Cl substituting for O (site 1 of 2) in Cs3TaO8 (space group I-42m) (1 in 16) was studied in DFT (PBEsol), where its net spin moment of the cell equals 1 μB and its largest spin moment on one atom equals 0.407 μB.

Within HSE06 hybrid DFT, In₄AlGaSb₆ (space group #6) (remark: doubtful: it includes the strain energy of another functional's geometry) is found to have an energy of mixing from In2GaSb3 and In2AlSb3 in the Pm structure of 0.026 meV/atom.

ordered Al₀.₇₅Ga₀.₂₅Te₀.₅Se₀.₂₅S₀.₂₅ (space group #156) was studied in vdW-DF-cx (remark: doubtful: it includes the strain energy of another functional's geometry), where its energy of mixing from Ga4Te2SeS and Al4Te2SeS in the P3m1 structure equals -23.22 meV/atom.

the alpha-quartz-type BeF₂ (0001) surface (8.8 Å film) was studied in DFT (PBE), where its calculated band gap equals 6.8 eV.

Within DFT (PBEsol), the Li₂Pt₃B (001) surface (space group #212) (8.4 Å film) is found to have a mean distance to the nearest neighbour of 2.244 Å, a distance between the film's outermost nuclei of 7.812 Å and a shortest distance between two atoms of 2.030 Å.

A two-dimensional crystal of H₂CdO₂ (space group #164) (4 layers) was studied in PBE+D3(BJ), where its cleavage energy equals 0.5 J/m2.

Within HSE06 hybrid DFT, ordered Hf₀.₅Ti₀.₅O₂ (space group #26) is found to have a calculated widest gap near the Fermi level of 4.327 eV and a calculated gap between filled and empty levels of 4.327 eV. Measurements on Hf0.5Ti0.5O2 (orthorhombic, Pbcn) find an optical gap of 3.42 eV (film, annealed, indirect allowed transition, XPS Hf:Ti 0.38:0.62, optical absorption).

the AuNiPdSn (11-20) surface (space group #156) (8.0 Å film) was studied in DFT (PBE) (remark: doubtful: it includes the strain energy of another functional's geometry), where its surface energy equals 0.9 J/m2.

MnCoPdNi (space group #25) was studied in DFT (PBEsol) (remark: without LO-TO splitting), where its highest zone-center phonon equals 258 cm-1.

Within DFT (PBEsol), In substituting for Si in 3C-SiC (space group F-43m) (1 in 27) (remark: doubtful: the moment doesn't fit the electron count, so bands are partly filled on this k-mesh) is found to have a calculated widest gap near the Fermi level of 1.013 eV and a calculated gap between filled and empty levels of 0.000 eV. When undoped SiC (3C, F-43m) is measured, the band gap is 2.4 eV (300 K).

Within DFT-LDA, the (11-20) surface of Al2O3 (space group R-3) (9.6 Å film) is found to have an electron affinity of 4.1 eV. When Al2O3 (phase not stated) is measured, the electron affinity is 1.92 eV.

Within PBE+rVV10L, ZrFePdSi₂ (space group #119) (remark: doubtful: it includes the strain energy of another functional's geometry) is found to have a formation energy of -0.7 eV/atom.